First-principles data

Task: estimate the WC result for RbAlTe2 (space group I4/mcm).
Answer: theoretical min. direct gap 1.917 eV

Q: What does GGA-PBEsol give for Be4Te3O (space group P-43m)?
A: The E_form is -0.59 eV atom⁻¹.

Task: estimate the GGA-PBEsol result for MoCu4 (space group I4/m) (on the lattice of MoNi4).
Answer: phonon-limited basal-plane resistivity at 300 K 47.08 uOhm cm, c-axis resistivity due to electron-phonon scattering at 300 K 35.33 uOhm cm, electron-phonon coupling strength λ 0.427 and electron mean free path (EMFP) at 300 K 2.791 nm

Task: estimate the GGA-PBEsol result for the Ti-Nb-In compound TiNb5In2 (space group I4/mmm).
Answer: V/N 18.1 Å³/atom